First-principles data

In hopping between interstitial positions in tetragonal HfSiO₄ (hafnium silicate) (space group No. 141) (path: the lowest for long-range travel along one line, charge +1) was studied in r²SCAN (remark: a rival form or path lies close; not checked against measurements), where its migration volume (positive if pressure raises the barrier) equals 0.0 Å³, its slope of the migration barrier with tensile biaxial strain in the (001) plane equals 5 meV/% and its slope of the migration barrier with tensile strain under uniaxial stress along [100] equals 2 meV/%.

Within r²SCAN+rVV10, GaAs (110) surface, bare before adsorption, with 8.9 × 10¹⁴ F atoms/cm² adsorbed (1.35 nm² cell) (remark: a rebuilt layer, which a real surface needn't reach) is found to have a number of broken back bonds in the cell of 12.

V_O near the a-La₂O₃/a-HfO₂ interface (4.1 Å into the amorphous HfO2 from interface 2, at a site bonded to 3 Hf) was studied in HSE06 (remark: one site in one model; a nearby site is lower; a lower state of another sort isn't counted; a lower structure may be missing; this method missed its lab check), where its effective correlation energy U (charge +1) equals 0.29 eV.

Within PBEsol ΔSCF on r²SCAN+rVV10 geometries, a surface Ti atom (bonded to 8 Si, and to Cl of the adsorbate; level with the adsorbate-free surface's top heavy atom; one of 2 alike) beside reacted SiMe2Cl2 (split into C2H6ClSi (on Si and Ti) and Cl (on Ti)) on bare C54-TiSi2(001) (coverage 0.64 per nm²) (remark: its lab check passed, but had no case like this; the thin slab distorts; the surface is metastable, as it has a lower form; its calibration, in a metal, may not carry over; other products may be lower) is found to have a core-level Ti 2p3/2 binding energy (from the Fermi level, calibrated to one measured line) of 453.94 eV.

Within RPBE on r²SCAN+rVV10 geometries, a shorted capacitor of wurtzite Ga0.67Sc0.33N (0001) between C-ended TiC(111) electrodes (8 cation planes thick, ordered alloy with zigzag chains of the rarer cation, rock-salt TiC strained to fit the film, single domain) (remark: the same calculation in HSE06 missed its lab check; the electrode is strained by up to 6.3%; an electrode reconstructed; an interface reacted) is found to have an electron barrier (interface that the polarization points away from) of 1.32 eV, an electron barrier (interface that the polarization points toward) of 1.46 eV, a hole barrier (interface that the polarization points away from) of 1.87 eV and a hole barrier (interface that the polarization points toward) of 1.73 eV.

Within r²SCAN with semicore states, an O atom (bonded to 2 In and 1 Ga at 1.94 to 2.12 Å) in amorphous 1:4:1 indium-gallium-zinc oxide (defect-free, quenched sample 5) (remark: such values missed their lab check; a learned potential made the glass) is found to have a quadrupole coupling C_Q of ¹⁷O of 3.72 MHz.

Within PBEsol on HSE06 geometries, a Cu interstitial defect next to Hf-site Al in monoclinic hafnium oxide (space group No. 14) (charge -1, spin 1/2, about C1 symmetry, nucleus: Hf with 7 O at 2.07 to 2.26 Å and 1 Cu at 2.71 Å, 2.71 Å from the atom with the most spin) (remark: this charge is never the stable one) is found to have a net spin on the atom (in its Voronoi cell) of 0.101 electrons.

Janus monolayer PbGeS₂ of SnS type with Ge–S in the top sublayer and Pb–S in the bottom sublayer (relaxed from a polar start) was studied in r²SCAN (remark: not checked against measurements), where its effective charge of a metal atom over its polar displacement equals 4.1 e.

Within HSE06, a Si vacancy defect near the (001) Si/Al₂O₃ interface (8.6 Å into the Si from interface 1, the upper (001) face of Si against Al2O3, at a site bonded to 4 Si) (remark: one site in one model; a nearby site is lower; a lower state of another sort isn't counted; this method missed its lab check) is found to have a transition level above valence band of Si (+1/0) of 0.19 eV, a transition level below conduction band of Si (+1/0) of 0.94 eV, a transition level above valence band of amorphous Al2O3 (+1/0) of 2.40 eV and a transition level below conduction band of amorphous Al2O3 (+1/0) of 3.04 eV.

An O atom (bonded to 1 In and 3 Ga at 1.87 to 2.28 Å) in amorphous In-Ga mixed oxide with a molar In-to-Ga ratio of 1:5 (defect-free, quenched sample 7) was studied in r²SCAN with semicore states (remark: such values missed their lab check; a learned potential made the glass), where its quadrupole coupling C_Q of ¹⁷O equals -4.00 MHz.

Within r²SCAN+rVV10, one adsorbed Ti atom on an Pd(111) substrate (remark: this method missed its lab check on barriers; the slab's magnetism may be an artefact) is found to have a hopping diffusion barrier in the easiest direction of 0.160 eV.

The reaction O-Y(MeCp)2* + O3 → O-Y(MeCp)(MeCpO3)* (oxidant's insertion; following O-H* + Y(MeCp)3 → O-Y(MeCp)2* + MeCpH; the grafted Y is bonded to one O and one OH of the surface) on α-cristobalite SiO₂(101) with 4.9 single Si-OH groups per nm² (1.63 nm² cell) was studied in transition-state theory on r²SCAN+rVV10 (remark: not checked against measurements; an electron probably moves on adsorption; its electronic state is in doubt; one determinant describes ozone poorly; the surface has already gained unpaired spins), where its log10 of the rate constant of crossing the barrier in s⁻¹ (from the adsorbed state, 100 °C) equals 8.1, its log10 of the rate constant of crossing the barrier in s⁻¹ (from the adsorbed state, 200 °C) equals 8.8, its log10 of the rate constant of crossing the barrier in s⁻¹ (from the adsorbed state, 300 °C) equals 9.2 and its log10 of the rate constant of crossing the barrier in s⁻¹ (from the adsorbed state, 400 °C) equals 9.5.

interstitial W in amorphous Zr₂Al₂O₇ (charge 0, mean over cells) was studied in r²SCAN (remark: a learned potential made the glass; an electronic state is unsure), where its Bader charge of W (at the start of migration) equals 1.31 e, its net spin moment (at the start of migration) equals 0.0 μB, its distance from W to its nearest atom (at the start of migration) equals 1.96 Å and its strain energy of the glass (at the start of migration) equals 5.55 eV.

A W atom (bonded to 1 H at 1.86 Å and 5 Se at 2.47 to 2.57 Å; bonded to the added H; 3.2 Å into the monolayer WSe2 from the other interface) at a Se vacancy with added 2 H (charge 0; 2.0 Å into the monolayer WSe2 from the interface) in a stack of amorphous HfO₂ on single-layer WSe₂ was studied in HSE06 on HSE06+D3(BJ) geometries (remark: one small model of the interface), where its intrinsic-atomic-orbital (IAO) charge of W (ground state) equals 0.38 e.

In₂SeTe₂ quintuple layer of α-In₂Se₃ type (Te-In-Se-In-Te from the top) (in a form with both metals fourfold, on the polar form's lattice) was studied in r²SCAN+rVV10 (remark: not checked against measurements), where its energy relative to the polar form equals 104.40 meV per 5-atom cell.

the aqueous conversion of [RuO(C3H2O4)(H2O)3] (octahedral, triplet, ligand bound by 2 carboxyl O) to [Ru(C3H2O4)(OH)2(H2O)] (trigonal bipyramidal, singlet, ligand bound by 2 carboxyl O) (balanced by liquid water; ligand, in any protonation state: malonate) was studied in LC-ωPBE-D3(BJ)/SMD//B3LYP-D4 with no outer waters (remark: not checked against measurements), where its standard Gibbs energy change at 25 °C equals 25.9 kJ/mol.

the reaction Ni(iPr-amd)2* → Ni(CH3CH(CH3)NC(CH3)NC(CH3)CH3)(iPr-amd)* + H* on Al/Ni-terminated NiAl(110) precovered with 8.5 H per nm² (1.64 nm² cell, iPr-amd: N,N'-diisopropylacetamidinate) was studied in r²SCAN+rVV10//rev-vdW-DF2 (remark: the same calculation in rev-vdW-DF2 missed its lab check on clean surfaces' barriers; the barrier may be far too high, as the path may not begin at the reactant's lowest pose; the surface itself rearranges; any barrier to entering the layer is left out), where its energy of the transition state relative to the gas-phase reactant equals -0.56 eV.

Within r²SCAN, C on O's site with added H near the interface of amorphous HfO2 on amorphous InGaZnO4 (3.1 Å into the amorphous InGaZnO4 from interface 1) (remark: one site in one model; includes a wider rearrangement of the stack; its depth differs with its charge; not checked against measurements) is found to have a binding energy (positive if bound) relative to a free H atom (charge +2 before and after) of 1.52 eV, a binding energy (positive if bound) relative to a free H atom (charge +1 before and after) of 3.76 eV and a binding energy (positive if bound) relative to a free H atom (charge 0 before and after) of 3.00 eV.

Within r²SCAN+rVV10, polar orthorhombic (Pca21) HfO₂ with S on 1.56% of the anion sites (stress-free, Hf32O63S cell, uniform polarization reversal with the polar and spacer layers swapping roles) (remark: this method missed its lab check; real films switch at far lower fields) is found to have an intrinsic coercive field from the path's steepest slope (forward) of 14.3 MV/cm and an intrinsic coercive field from the path's steepest slope (backward) of 13.3 MV/cm.

An O atom (bonded to 1 Ga and 3 Zn; 3.13 Å from the defect) at an O vacancy holding two H (charge +2; as one H on metal and a hydroxyl; the missing O was bonded to 2 Ga and 1 Zn; nearest metals Ga at 1.7 Å, Ga at 1.9 Å, Zn at 2.3 Å, Zn at 2.7 Å and Ga at 3.4 Å) in amorphous Ga-Zn mixed oxide with a molar Ga-to-Zn ratio of 1:1 was studied in HSE06 on r²SCAN geometries (remark: such values missed their lab check; a learned potential made the glass), where its quadrupole coupling C_Q of ¹⁷O equals 1.97 MHz.

an MFM capacitor at 0 V (ferroelectric: Pca21 Hf₀.₅Zr₀.₅O₂ (111), both electrodes: Pt (111)) (8 cation planes thick, ordered alloy, fcc Pt strained to fit the film, abrupt single-domain model, polarization counted from cubic fluorite) was studied in r²SCAN+rVV10 (remark: not checked against measurements; an electrode reconstructed), where its out-of-plane electric field in the film (negative if it opposes the polarization) equals -0.1 MV/cm.

Within optB88-vdW//rev-vdW-DF2, the reaction MoI4(g) + 2 Si2H6(g) → MoSi2(s) + 2 SiI2(g) + 6 H2(g) (remark: this method missed its lab check, putting depositions too far uphill) is found to have an electronic reaction energy of -0.61 eV, a reaction free energy with each gas at 1 bar (200 °C) of -3.49 eV, a reaction free energy with each gas at 1 bar (300 °C) of -4.03 eV and a reaction free energy with each gas at 1 bar (400 °C) of -4.57 eV.

the reaction (CH3)2NNH2* → N(CH3)2* + NH2* on Rh(111) precovered with 1.9 (MeCp) per nm² (1.57 nm² cell) was studied in harmonic transition-state theory on RPBE//rev-vdW-DF2 (remark: may be too fast, as any rise to the separated fragments isn't counted; the reactant is unbound in this method, so this means little), where its log10 of the forward rate constant in s⁻¹ (200 °C) equals 7.6, its log10 of the forward rate constant in s⁻¹ (300 °C) equals 8.5 and its log10 of the forward rate constant in s⁻¹ (400 °C) equals 9.1.

Within r²SCAN+rVV10, an unsupported 5-cation-layer ZrO₂ (111) slab cleaved from the centrosymmetric orthorhombic Pbcn phase (indexed on a 5.0 × 5.6 × 5.2 Å cell, with 2 × (O replaced by NH) on each face per 48 Å² cell) (remark: not checked against measurements; the Pbcn crystal isn't quite a minimum; it may have no barrier to the lower form; sensitive to the arrangement of H; only metastable; the k-mesh can miss a band edge) is found to have an electron affinity (mean of both faces) of 1.95 eV and a computed band gap (counting any surface states) of 3.92 eV.

Within G0W0@ωB97X-D3(BJ)//ωB97X-D3(BJ), gaseous RuO2H2 (name: dihydridodioxoruthenium) (remark: not checked against measurements) is found to have a binding energy of occupied level 1 (counted from the highest, with levels of like energy grouped) of 11.0 eV, a binding energy of occupied level 2 (counted from the highest, with levels of like energy grouped) of 12.5 eV, a binding energy of occupied level 3 (counted from the highest, with levels of like energy grouped) of 12.6 eV, a binding energy of occupied level 4 (counted from the highest, with levels of like energy grouped) of 13.1 eV, a binding energy of occupied level 5 (counted from the highest, with levels of like energy grouped) of 13.7 eV and a binding energy of occupied level 6 (counted from the highest, with levels of like energy grouped) of 14.7 eV.

Within rev-vdW-DF2, CO₂ on θ-CuAl₂(101), Al/Cu termination is found to have a shortest bond from adsorbate O to surface Al of 1.87 Å, a shortest bond from adsorbate C to surface Al of 2.08 Å and a longest O-C bond length within the adsorbate of 1.31 Å.

Within rev-vdW-DF2 on r²SCAN+rVV10 geometries, the reaction Ta-O + H2S → Ta-SH + H-O of one molecule with one Ta-O bond in Ta₂O₅ (amorphous) (at one 2.01 Å bond picked for a low transition state, with the attacked Ta bonded to 5 O, and the leaving O to 3 Ta at angles of 100° and 141° to the bond) (remark: not checked against measurements; a learned potential made the glass; the search is unsure in glasses with a metal) is found to have an energy of the molecule beside the bond before it reacts (relative to the free gas and the empty glass) of 0.03 eV.

an isolated Mo atom adsorbed on graphene at +1.5% biaxial strain was studied in PBEsol (remark: the same calculation in r2SCAN+rVV10 missed its lab check on metal adatoms; functionals disagree on its spin), where its adsorption energy from the free atom (negative if bound) equals -1.038 eV.

scission of Al(CH₃O)I* into AlI* and CH₃O* on Al-terminated ZrAl₃ (110) in the D0₂₃ (ZrAl3-type) structure was studied in r²SCAN+rVV10//rev-vdW-DF2 (remark: this method puts whole depositions too far uphill), where its reaction energy (each species adsorbed separately) equals 0.24 eV.

A Zn atom (bonded to 4 O; to 5 O without the defect; 2.99 Å from the defect) at interstitial H (charge +1; as a hydroxyl; nearest metals Zn at 2.4 Å, In at 2.5 Å, Zn at 2.5 Å, In at 2.6 Å and Zn at 3.0 Å) in amorphous In-Zn mixed oxide with a molar In-to-Zn ratio of 1:3 was studied in r²SCAN (remark: not checked against measurements; a learned potential made the glass; without the cell's charged background, about 0.2 eV higher per unit of positive charge; with the core hole its sign may differ), where its initial-state Zn 1s binding-energy shift (relative to its element's mean in the defect-free film) equals -0.07 eV and its initial-state Zn 1s binding-energy shift (relative to the same atom without the defect) equals -0.11 eV.

The P–vacancy pair (E center) in Ge (germanium) (at the measured lattice, charge 0, spin 1/2, about Cs symmetry, nucleus: P with 3 Ge at 2.38 Å, part of the defect, 3.75 Å from the atom with the most spin) was studied in HSE06 (remark: probably depends on the cell's size; sensitive to the k-mesh), where its net spin on the atom (in its Voronoi cell) equals 0.006 electrons and its net d spin on the atom (in its PAW sphere) equals 0.001 electrons.

An In atom (bonded to 5 O; 3.08 Å from the defect) at interstitial H (charge -1; as a hydroxyl; nearest metals Zn at 2.4 Å, Zn at 2.5 Å, Zn at 2.8 Å, Zn at 2.8 Å and Zn at 2.8 Å) in amorphous In-Zn mixed oxide with a molar In-to-Zn ratio of 1:1 was studied in r²SCAN (remark: such values missed their lab check, which had only other elements; a learned potential made the glass; it may ionize in a larger cell; metals trap two of the electrons, and in HSE06 such forms are almost never as stable as charge +1), where its quadrupole coupling C_Q of ¹¹⁵In equals -175 MHz and its field-gradient asymmetry η equals 0.80.